Calculated properties

According to r²SCAN+rVV10 shifted to the HSE06 gap, Hg3SiO2F6 in P-3m1, #164 has an onset of direct absorption at 1 per μm of 3.97 eV, a calculated onset above band gap of 0.17 eV, an onset of direct absorption at 10 per μm of 5.71 eV, a direct absorption at 589 nm of 0.00 per μm and an efficiency of an ideal solar cell 0.5 μm thick by direct absorption of 0.0 %.
At the r²SCAN shifted to the HSE06 gap level, LiNpF5 in C2/c, #15 shows an onset of direct absorption at 1 per μm of 5.34 eV, a calculated onset above band gap of 1.19 eV, an onset of direct absorption at 10 per μm of 7.91 eV, a direct absorption at 589 nm of 0.00 per μm and an efficiency of an ideal solar cell 0.5 μm thick by direct absorption of 0.0 %.
According to r²SCAN+rVV10 shifted to the HSE06 gap, C15H16N2O5S in P-1, #2 has an onset of direct absorption at 1 per μm of 4.34 eV, a calculated onset above band gap of 0.01 eV, an onset of direct absorption at 10 per μm of 4.41 eV, a direct absorption at 589 nm of 0.00 per μm and an efficiency of an ideal solar cell 0.5 μm thick by direct absorption of 0.0 %.
At the r²SCAN shifted to the HSE06 gap level, Li3PS4 in Pmn21 shows an onset of direct absorption at 1 per μm of 4.23 eV, a calculated onset above band gap of 0.30 eV, an onset of direct absorption at 10 per μm of 5.11 eV, a direct absorption at 589 nm of 0.00 per μm and an efficiency of an ideal solar cell 0.5 μm thick by direct absorption of 0.0 %.
At the r²SCAN+rVV10 shifted to the HSE06 gap level, TlAs4O6Br in P6/mmm shows an onset of direct absorption at 1 per μm of 4.71 eV, a calculated onset above band gap of 0.37 eV, an onset of direct absorption at 10 per μm of 4.75 eV, a direct absorption at 589 nm of 0.00 per μm and an efficiency of an ideal solar cell 0.5 μm thick by direct absorption of 0.0 %.
At the r²SCAN+rVV10 shifted to the HSE06 gap level, C9H12ClN3O3Zn in P-1, #2 shows an onset of direct absorption at 1 per μm of 3.45 eV, a calculated onset above band gap of 0.25 eV, an onset of direct absorption at 10 per μm of 3.55 eV, a direct absorption at 589 nm of 0.00 per μm and an efficiency of an ideal solar cell 0.5 μm thick by direct absorption of 1.7 %.
At the r²SCAN shifted to the HSE06 gap level, ErAcO3 in Pnma, #62 (remark: 4f levels left out) shows an onset of direct absorption at 1 per μm of 6.03 eV, a calculated onset above band gap of 0.15 eV, an onset of direct absorption at 10 per μm of 6.66 eV, a direct absorption at 589 nm of 0.00 per μm and an efficiency of an ideal solar cell 0.5 μm thick by direct absorption of 0.0 %.
According to r²SCAN shifted to the HSE06 gap, alpha-CuMoO4 in P-1, #2 has an onset of direct absorption at 1 per μm of 3.86 eV, a calculated onset above band gap of 0.08 eV, an onset of direct absorption at 10 per μm of 4.60 eV, a direct absorption at 589 nm of 0.00 per μm and an efficiency of an ideal solar cell 0.5 μm thick by direct absorption of 0.2 %.